Simulation summary

| Formula | Space group | Case | Functional | Ionisation energy [eV] |
|---|---|---|---|---|
| monoclinic MgZn3S4 (011) | Pm | outermost layer Zn2S2, subsurface MgZnS2, from the bulk band edges | r²SCAN | 6.63 |